Calculated properties

Mn3InC (space group Pm-3m, No. 221) by DFT-r2SCAN (remark: the magnetic order is undecided) -> site magnetic moment (max.) 3.19 μ_B, net magnetization 0.00 T, spin polarization ratio at the Fermi energy (absolute value) 0.00 %, lowest energy among non-FM spin configurations, referenced to FM -0.8 meV per magnetic atom